DFT results

With r²SCAN, we obtain for NbV4N2 (C2/m) a ⟨V_Bader⟩(Nb) of 18.1 Å^3, a ⟨V_Bader⟩(V) of 10.9 Å^3 and a ⟨V_Bader⟩(N) of 9.5 Å^3. Calculations on TlBa2YO5 (Cmc21) with r²SCAN yield an electron effective mass along [010] of 0.37 m₀, an electron effective mass along [100] of 0.41 m₀ and a c-axis electron effective mass of 0.45 m₀. Calculations on CaPt2Si3 (C2/m) with r²SCAN yield an average net Bader charge per Ca atom of 1.41 e, an average net Bader charge per Pt atom of -1.64 e and an average net Bader charge per Si atom of 0.62 e. Calculations on CaYPd5As2 (P4/mmm) with r²SCAN yield a zz component of the Ca electric-field-gradient tensor in its principal axis system of 0.74 ×10²¹ V/m², an EFG asymmetry (Ca) of 0.00, an abs(C_Q) for Ca of 0.726 MHz, a Ca NQR frequency ν_NQR (highest line) of 0.156 MHz, a zz component of the Y electric-field-gradient tensor in its principal axis system of -4.43 ×10²¹ V/m² and an EFG asymmetry (Y) of 0.00. With r²SCAN, we obtain for La2Pt2Cu (Immm) a ⟨V_Bader⟩(La) of 21.9 Å^3, a ⟨V_Bader⟩(Pt) of 25.0 Å^3 and a ⟨V_Bader⟩(Cu) of 17.5 Å^3. Calculations on MoRuZn (I4mm) with r²SCAN yield a free-carrier plasma energy without interband screening of 4.22 eV, a minimum Drude plasma frequency over polarization directions of 3.37 eV, a lowest bulk plasmon energy of 14.51 eV, a solar absorptivity of the opaque material of 42 %, a T_vis of a 10 nm film of 18 % and a width of the photon-energy range with hyperbolic dispersion of 0.00 eV. Calculations on VGa12Al6 (R-3) with r²SCAN yield a PDOS(E_F) of vanadium 3d orbitals per eV per atom of V of 0.78, a PDOS(E_F) of gallium 4s orbitals per eV per atom of Ga of 0.062, a PDOS(E_F) of gallium 4p orbitals per eV per atom of Ga of 0.18 and a PDOS(E_F) of aluminum 3p orbitals per eV per atom of Al of 0.16. Calculations on Fr2UF8 (I4/mmm) with r²SCAN+U yield an E_f of -3.33 eV per atom. Calculations on C13H15N3O5 (P-1) with r²SCAN+rVV10 yield a ⟨V_Bader⟩(C) of 9.0 Å^3, a ⟨V_Bader⟩(H) of 4.2 Å^3, a ⟨V_Bader⟩(O) of 17.4 Å^3 and a ⟨V_Bader⟩(N) of 16.5 Å^3. With r²SCAN+rVV10, we obtain for ordered Cs0.4Rb0.6Br (C2/m) an average electron effective mass of 0.42 m₀. Calculations on CrRu4Al3 (I4/mmm) with r²SCAN yield an ε_2 at 0.5 eV excluding the intraband (Drude) term of 23, an ε_2 at 0.75 eV excluding the intraband (Drude) term of 24, an ε_2 at 1 eV excluding the intraband (Drude) term of 29, an ε_2 at 1.25 eV excluding the intraband (Drude) term of 33, an ε_2 at 1.5 eV excluding the intraband (Drude) term of 43 and an ε_2 at 2 eV excluding the intraband (Drude) term of 35. Calculations on Hf4RhAu (P4/mmm) with r²SCAN yield a PDOS(E_F) of hafnium 5d orbitals per eV per atom of Hf of 0.43, a PDOS(E_F) of rhodium 4d orbitals per eV per atom of Rh of 0.61 and a PDOS(E_F) of gold 5d orbitals per eV per atom of Au of 0.072.